DFT results

When Ge2AsS2 [C2/m] is calculated with r2SCAN, the As EFG V$_{zz}$ is 5.04 10²¹ V/m², the As quadrupolar asymmetry parameter η$_Q$ is 0.63, the ⁷⁵As nuclear quadrupole resonance (NQR) frequency is 20.2 MHz and the ⁷⁵As quadrupolar coupling constant C$_Q$ is 37.9 MHz.
When SrRu$_2$As$_2$ [I4/mmm] is calculated with r2SCAN, the As EFG V$_{zz}$ is 3.09 10²¹ V/m², the As quadrupolar asymmetry parameter η$_Q$ is 0.00, the ⁷⁵As nuclear quadrupole resonance (NQR) frequency is 11.6 MHz and the ⁷⁵As quadrupolar coupling constant C$_Q$ is 23.2 MHz.